First-principles data

LC-ωPBE-D3(BJ)/SMD//B3LYP-D4 gives the aqueous cleavage of the Si-C bond of SiF3-C2H5 (a cluster model of a low-k film, as made or after a plasma) by water (3 further explicit waters, in pure water, associative path) (remark: this method missed its lab check; in ωB97M-V/SMD it lies below a neighboring minimum, so is no barrier from that side) a free energy of the Si–O bond-forming transition state TS1 relative to the isolated reactants at 25 °C of 36.8 kJ/mol.
LC-ωPBE-D3(BJ)/SMD//B3LYP-D4 predicts that the aqueous cleavage of the Si-C bond of Si(OH)F2-CH3 (a cluster model of a low-k organosilicate) by two HF (3 further explicit waters, etchant at 1 mol/L, its parts already together, associative path) (remark: this method missed its lab check; a structure keeps a stray imaginary mode) has a Gibbs energy of the first transition state relative to the separated reactants (2 Si-F bonds form and 3 H transfers, 25 °C) of 140.9 kJ/mol.
DLPNO-CCSD(T)/CBS//B3LYP-D4 plus ωB97M-V/SMD solvation gives the aqueous oxidation of the Si-H bond of Si(SiH3)F2-H (a cluster model of silicon) by H2O2 with HF (3 further explicit waters, etchant at 1 mol/L, its parts already together, multistep oxidation) (remark: this method missed its lab check; in ωB97M-V/SMD it lies below a neighboring minimum, so is no barrier from that side) a ΔG_TS1 referenced to the separate reactants (Si–O bond making and H transfer, T = 25 °C) of 45.0 kJ/mol.
DLPNO-CCSD(T)/CBS//B3LYP-D4 plus ωB97M-V/SMD solvation predicts that the H2O2-driven aqueous oxidation of the Si-C bond of the cluster Si(OH)F2-CH2SiH3, modelling SiC or SiCO (microsolvated by 3 additional H2O, c(etchant) = 1 mol/L, oxidation in multiple steps) (remark: this method missed its lab check; in ωB97M-V/SMD it lies below a neighboring minimum, so is no barrier from that side) has a ΔG_TS1 referenced to the separate reactants (Si–O bond making and H transfer, T = 25 °C) of 67.9 kJ/mol.
LC-ωPBE-D3(BJ)/SMD//B3LYP-D4 predicts that the aqueous Si–Ge oxidation reaction between H2SO5 and the SiH2(OH)–GeH3 molecular cluster model of SiGe (3 extra waters included explicitly, relative to the preassociated etchant at 1 M, multistep oxidation path) (remark: this method missed its lab check; no saddle was found, so a constrained structure stands in for it) has a ΔG‡(TS1) relative to separated reactants (Si–O formation + 2 H transfers, 25 °C) of 57.6 kJ/mol.
ωB97M-V/C-PCM//B3LYP-D4 predicts that the aqueous cleavage of the Si-As bond of SiF3-AsH2 (a cluster model of arsenic-doped silicon) by F⁻ (associative pathway, 3 additional explicit waters, etchant concentration 1 mol/L) (remark: this method missed its lab check; no saddle was found, so a constrained structure stands in for it) has a free energy of the Si–F bond-forming transition state TS1 relative to the isolated reactants at 25 °C of 40.6 kJ/mol.
PBE0-D3(BJ)/SMD//B3LYP-D4 gives Zr–O bond cleavage in Zr(OH)2F-OZr(OH)3 (a cluster model of ZrO2) by HF in aqueous solution (plus 3 explicit H2O, etchant conc. 1 M, route beginning with attachment of the incoming group to the metal) (remark: this method missed its lab check; includes the metal's uptake of water; the metal may hold too few waters; forms with a further bridge, which can be much lower, were left out) a free energy of the Zr–F bond-forming transition state TS1 relative to the isolated reactants at 25 °C of -36.8 kJ/mol, a ΔG for forming the first intermediate, with the bond unbroken and a new non-water ligand on the metal, from the separate reactants at 25 °C of -98.2 kJ/mol, a free energy of the second transition state (2 hydrogen transfers) with respect to the isolated reactants at 25 °C of -54.9 kJ/mol, a Gibbs energy of the 2nd intermediate with respect to the infinitely separated reactants at 25 °C (bond retained, new group other than water coordinated to the metal) of -100.9 kJ/mol and a ΔG‡ for Zr-O bond cleavage via TS3 measured from the separated reactants at 25 °C of -57.9 kJ/mol.
ωB97M-V/C-PCM//B3LYP-D4 gives the hydrolysis of the Si–O bond of Si(CH3)2F-OSiH3 (a low-k organosilicate cluster model) in aqueous solution (associative reaction in pure water with 3 more waters included explicitly) (remark: this method missed its lab check; no saddle was found, so a constrained structure stands in for it; in ωB97M-V/SMD it lies below a neighboring minimum, so is no barrier from that side) a free energy of the Si–O bond-forming transition state TS1 relative to the isolated reactants at 25 °C of 95.0 kJ/mol.
LC-ωPBE-D3(BJ)/SMD//B3LYP-D4 gives the aqueous cleavage of the Si-As bond of SiF3-AsH2 (a cluster model of arsenic-doped silicon) by water (3 further explicit waters, in pure water, associative path) (remark: this method missed its lab check; in ωB97M-V/SMD it lies below a neighboring minimum, so is no barrier from that side) a free energy of the Si–O bond-forming transition state TS1 relative to the isolated reactants at 25 °C of 28.8 kJ/mol and a Gibbs free energy of the second transition state (H transfer) relative to the separated reactants at 25 °C of 10.8 kJ/mol.
PBE0-D3(BJ)/SMD//B3LYP-D4 gives Si–O bond breaking by HF2⁻ in aqueous solution for Si(CH2SiH3)(OH)2–OSiH3, a cluster model of a low-k dielectric film or silane monolayer (associative pathway, 3 additional explicit waters, etchant concentration 1 mol/L) (remark: this method missed its lab check) a free energy of the Si–F bond-forming transition state TS1 relative to the isolated reactants at 25 °C of 60.9 kJ/mol, a ΔG(INT) vs. separated reactants (adduct, 25 °C) of 46.5 kJ/mol and a free-energy change from the separated reactants to the second transition state (Si–O bond scission accompanied by hydrogen transfer) at 25 °C of 62.3 kJ/mol.
LC-ωPBE-D3(BJ)/SMD//B3LYP-D4 gives the aqueous cleavage of the Sn-N bond of Sn(OH)3-NHSn(OH)3 (a cluster model of the oxidised surface of a nitride of Sn) by F⁻ (3 further explicit waters, etchant at 1 mol/L, a path on which the metal first binds the new group) (remark: this method missed its lab check; includes the metal's uptake of water; the metal may hold too few waters; forms with a further bridge, which can be much lower, were left out) a ΔG_TS1 referenced to the separate reactants (Sn–F bond making and H transfer, T = 25 °C) of -62.8 kJ/mol and a free energy of the second transition state (Sn–N bond breaking) relative to the isolated reactants at 25 °C of -48.6 kJ/mol.
ωB97M-V/C-PCM//B3LYP-D4 predicts that the Hf(OH)3-OHf(OH)3 + HF2⁻ + NH4⁺ reaction (aqueous, Hf-O cleavage, HfO2 cluster model) (3 additional explicit water molecules, 1 M preassociated etchant, incoming ligand binds to the metal first) (remark: this method missed its lab check; no saddle was found, so a constrained structure stands in for it; includes the metal's uptake of water; the metal may hold too few waters; forms with a further bridge, which can be much lower, were left out) has a free energy of the Hf–F bond-forming transition state TS1 relative to the isolated reactants at 25 °C of -109.4 kJ/mol.
DLPNO-CCSD(T)/CBS//B3LYP-D4 plus ωB97M-V/SMD solvation gives the aqueous oxidation of the Si-Si bond of SiH(OH)-SiH2 in the ring SiH(OH)(SiH2)3 (a cluster model of amorphous silicon) by H2O2 (microsolvated by 3 additional H2O, c(etchant) = 1 mol/L, oxidation in multiple steps) (remark: this method missed its lab check; in ωB97M-V/SMD it lies below a neighboring minimum, so is no barrier from that side) a ΔG_TS1 referenced to the separate reactants (Si–O bond making and H transfer, T = 25 °C) of 67.0 kJ/mol.
r2SCAN-D4/SMD//B3LYP-D4 gives the scission of the Si-N bond of SiF3-N(SiH3)2 (a Si3N4 model cluster) by OH⁻ in aqueous solution (associative pathway, 4 additional explicit waters, etchant concentration 1 mol/L) (remark: this method missed its lab check; no saddle was found, so a constrained structure stands in for it; in ωB97M-V/SMD it lies below a neighboring minimum, so is no barrier from that side) a free energy of the Si–O bond-forming transition state TS1 relative to the isolated reactants at 25 °C of 29.4 kJ/mol.
r2SCAN-D4/SMD//B3LYP-D4 gives Si–C scission (cluster: SiF3-CH3, model for: low-k SiCOH, etchant: aq. F⁻) (associative pathway, 6 additional explicit waters, etchant concentration 1 mol/L) (remark: this method missed its lab check; no saddle was found, so a constrained structure stands in for it) a free energy of the Si–F bond-forming transition state TS1 relative to the isolated reactants at 25 °C of 24.7 kJ/mol.
ωB97M-V/SMD//B3LYP-D4 predicts that Si-Si bond cleavage in SiF3-SiH(SiH3)2 (a cluster model of silicon) by F⁻ in aqueous solution (associative pathway, 3 additional explicit waters, etchant concentration 1 mol/L) (remark: this method missed its lab check; no saddle was found, so a constrained structure stands in for it) has a free energy of the Si–F bond-forming transition state TS1 relative to the isolated reactants at 25 °C of 27.6 kJ/mol.